Calculated properties

[PBE+U] MgCoGeO4 (Pnma): E_form = -2.2 eV per atom
[PBEsol] Pt3CoSi4 (Pm), biaxially strained by +1.5% in the (001) plane, cell otherwise fixed: calculated band gap = 0.0 eV
[LDA] FePSe3 (R-3), at 3 GPa (remark: doubtful): DOS within ~0.2 eV of EF = 0.575 states/eV per atom
[PBEsol] WSeTe, sheet (remark: doubtful): electron affinity (EA) = 3.2 eV
[r2SCAN] plattnerite (PbO2): lowest optical phonon frequency at Γ (imaginary shown as negative) = 43.28 1/cm
[HSE06] wurtzite AlSb: calculated smallest direct gap = 1.568 eV; vs measured: AlSb (F-43m): smallest direct gap 2.22 eV (single crystal, 300 K, p-type, electroreflectance)
[PBE] Hf2GeSiO8 (Cmmm): theoretical density = 7.508 g cm⁻³, average nearest-neighbor distance = 1.888 Å, lattice parameter a = 6.467 Å, unit-cell edge length b = 6.620 Å, unit-cell edge length c = 6.051 Å, average distance from the Hf site to its 6 nearest neighbors = 2.071 Å
[MACE-MPA-0 (machine-learned potential)] BiPt2Y2Sb (R3m): volume per atom = 25 Å3/atom
[PBE] NbWO4 (Cmmm), -2.4% uniaxial strain along [100]: E(ε) − E(0) = 11.96 meV per atom, uniaxial stress σ (positive in tension) = -13.60 GPa
[PBE] L10 ZnPd (P4/mmm), -1% [100] uniaxial strain: DOS within ~0.2 eV of EF = 0.222 states/eV per atom, average band velocity magnitude at EF = 10.66 10⁵ m/s, E(ε) − E(0) = 0.714 meV per atom, uniaxial stress σ (positive in tension) = -1.441 GPa
[PBEsol] SnCu2Co (Pmmn): E_form = 0.0 eV per atom
[PBE] HfTi2CN2 (P3m1), (0001)-plane biaxial strain: +2%: DOS within ~0.2 eV of EF = 0.368 states/eV per atom, E(ε) − E(0) = 12.77 meV per atom, average in-plane stress (tensile positive) = 9.734 GPa
[HSE06@PBE] Al2YLaO6 (I-42m): calculated smallest direct gap = 5.433 eV
[LAK] TiWO4 (Cmmm): DOS within ~0.2 eV of EF = 0.608 states/eV per atom
[HSE06@PBE] Zr2Hf2S3Se5 (P3m1): calculated band gap = 0.9 eV
[PBE+D3(BJ)] InVP2I2 (P-6m2), +1% biaxial strain in the (0001) plane, other dimensions held: average nearest-neighbor distance = 2.676 Å, min. V–1NN distance = 2.453 Å, longest V bond length in the first coordination shell = 2.453 Å